Computed values

ScAgH4Cr2O10 [P-1], Mo substituting for Cr, 1 in 6 by r²SCAN => lattice parameter a 5.626 Å, unit-cell parameter b 6.092 Å, c 7.297 Å, average nearest-neighbor distance at the 4-coordinate dopant site 1.770 Å, atomic volume change ΔΩ/Ω0 1.580 %
Rb2Si2Se5 [C2/c], Te substituting for Se (site 2 of 6), 1 in 20 by PBEsol => lattice parameter a 16.02 Å, unit-cell parameter b 16.09 Å, c 9.299 Å, average nearest-neighbor distance at the 2-coordinate dopant site 2.512 Å, atomic volume change ΔΩ/Ω0 0.222 %